- potassium tantalum telluride (KTa₂Te₄) (#12), element: Te: r2SCAN, with a core hole mean Te 3d5/2 BE (with core hole) 572.06 eV, maximum Te 3d5/2 BE difference between sites 0.12 eV
- copper hafnium telluride (Cu₃HfTe₄) (#215): r2SCAN, with a core hole mean Te 3d5/2 BE (with core hole) 571.85 eV, maximum Te 3d5/2 BE difference between sites 0.00 eV